First-principles data

* an O vacancy near the interface of amorphous HfO2 on amorphous InGa3Zn2O8, 6.3 Å into the amorphous InGa3Zn2O8 from interface 1: DFT-r2SCAN (remark: one site in one model; one charge is only metastable; the glass itself may hold the carrier; a nearby site is lower; a lower state of another sort isn't counted; a lower structure may be missing; the same calculation in HSE06 missed its lab check) E(+2/+1) − EV, with EV of amorphous InGa3Zn2O8 1.79 eV